Simulation summary

HSE06 ΔSCF on r2SCAN+rVV10 geometries run on α-cristobalite SiO2(101) with 4.9 single silanols per nm², surface O atom (bonded to H and Si, and to Hf of the adsorbate; level with the adsorbate-free surface's top heavy atom) beside the adsorbed product of the step Hf-O-H* + HfCl4 → Hf-O-HfCl3* + HCl (earlier: HfCl4 binds at O-H and loses Cl as HCl, then H2O replaces the grafted group's Cl with OH, releasing HCl (three times)), coverage 0.61 per nm² (remark: its lab check passed, but had no case like this; the product may have lower forms) finished: EB(O 1s) (adsorbate-free surface E_vac = 0, calibrated to one experimental line) = 539.86 eV, O 1s BE shift from the substrate signal = 1.91 eV
HSE06 ΔSCF on r2SCAN+rVV10 geometries run on gaseous tetrahydrofuran (THF), O atom (bonded to 2 C), molecule in vacuo finished: binding energy Eb of the oxygen 1s level with respect to the vacuum level on a scale anchored to one measured peak = 537.97 eV, XPS chemical shift of O 1s vs. O bonded to 2 H in H2O(g) = -1.93 eV